Simulation summary

MACE-MPA-0 (machine-learned potential) predicts that Hf substituting for Ti in ZrTi2N (Cmmm) (1 in 18) has a substitutional energy of 0.28 eV.
GAM predicts that the point defect Va_Te⁰ (site 6 of 8) in WMo₂VTe₈ (P3m1) (36-atom cell) has a net spin magnetic moment per cell of 5.001 μ_B and a maximum atom-resolved spin moment of 1.883 μ_B.
HSE06+D3 gives BSe (P-3m1) a unit-cell edge length a of 3.234 Å, a unit-cell edge length c of 7.326 Å, a mass density of 4.493 g/cm3, an average nearest-neighbor distance of 1.881 Å and an average layer spacing d_avg of 7.326 Å.
r²SCAN+D3(BJ) gives a sheet of LaBr₂ (R3m) (1 layer) an electron work function of 4.11 eV.
HSE predicts that BaPb₃Se₄ (P4/mmm) has a unit-cell edge length a of 4.457 Å, a unit-cell edge length c of 12.56 Å, a mass density of 7.152 g/cm3, an average nearest-neighbor distance of 3.077 Å and a mean interatomic distance between selenium and its 6 nearest neighbouring atoms of 3.148 Å.
HISS gives Si substituting for Sn in Ag2HgSnS2Se2 (Fmm2) (1 in 4) a computed largest Eg near the Fermi energy of 1.245 eV and a computed electronic gap between occupied and empty levels of 1.245 eV.
MACE-MPA-0 (machine-learned potential) gives NaBa₂Sr₂Ta₃O₁₂ (Fmmm) (remark: doubtful: the cell and its end members may not have kept one structure) an energy relative to the composition-weighted average of NaBa₄Ta₃O₁₂ and NaSr₄Ta₃O₁₂ in their Im-3m forms of 2.291 meV atom⁻¹.
GGA-PBEsol gives the point defect Pb_Ti in rhombohedral BaTiO₃ (R3m) (1 in 7) a substitutional energy of 7.47 eV.
r²SCAN predicts that the point defect Ba_Cs in CsCaAt₃ (P6₃/mmc) (1 in 6) has a unit-cell edge length a of 8.673 Å, a unit-cell edge length c of 7.756 Å and a change in cell volume per atom of -0.293 %.
vdW-DF3-opt1 gives the (010) facet of SrCF (C2/m) (10.2 Å film) a computed bandgap energy of 3.22 eV.
GGA-PBEsol predicts that the (100) facet of okayamalite (Ca₂B₂SiO₇) (3.5 Å film) has an ionization potential (IP) of 6.04 eV.
r²SCAN gives the (001) facet of rock-salt USb (18.3 Å film) (remark: doubtful: the cell isn't fully relaxed) a computed bandgap energy of 0.00 eV. Experiment gives bulk USb (NaCl type, Fm-3m) a band gap of 0 eV (metallic, no gap).
GGA-PBEsol predicts that the (100) facet of Ta₄Al₅ (I4/mmm) (8.8 Å film) has an E_surf of 2.09 J/m².
r²SCAN+rVV10 gives In₂GaAl₅N₈ (Cm) a computed largest Eg near the Fermi energy of 2.340 eV and a computed electronic gap between occupied and empty levels of 2.340 eV.
GGA-PBEsol gives the point defect Co_Al⁰ (next to 6 Al, 4 Cu and 1 Rh) in RhCoCu₂Al₆ (P3m1) (30-atom cell, from the pure elements) a ΔEf of 1.58 eV.
HSE12s predicts that the point defect Ge_Ta (13-fold site) in Ta₂Se (P4/nmm) (1 in 16) has an electronic density of states near the Fermi level (within about 0.4 eV) of 0.407 states/eV per atom.
WC gives the (010) facet of Cs₂TlAs (P2₁/m) (5.0 Å film) an EA of 1.01 eV.
r²SCAN gives V substituting for Al in rhombohedral BiAlO3 (R3c) (12.5% V) a net spin magnetic moment per cell of 2 μ_B and a maximum atom-resolved spin moment of 1.612 μ_B.
GGA-PBEsol gives FeCu₂Pt₂Pd₄ (Imm2) an E_form of -0.11 eV per atom.
GGA-PBEsol predicts that Mg₄ZnHg₃F₈ (R-3m) has a highest zone-center phonon frequency of the computed cell of 507.8 cm-1.
r²SCAN+rVV10 predicts that SnGeSe₂S (P2₁) has a mean atomic volume of 26.5 Å^3/atom.
HSE predicts that the point defect C_N (site 4 of 6) in TiVW₄N₆ (Pm) (1 in 12) has an electronic density of states near the Fermi level (within about 0.4 eV) of 0.317 states/eV per atom.
r²SCAN+rVV10 gives CsPdCl₃ (Ibam) a computed bandgap energy of 1.78 eV.
r²SCAN-L gives WMoRu₄Ir₂ (Amm2) an electronic density of states near the Fermi level (within about 0.4 eV) of 0.713 states/eV per atom.